Simulation summary

compound, symmetry, theory, bulk modulus K [GPa], experimental value
NaSn₂O₃(OH)₃, Cm, r2SCAN+rVV10, 89, -
LaNbO₄, I4₁/amd, r2SCAN, 115, LaNbO4 (C2/c): bulk modulus = 111 GPa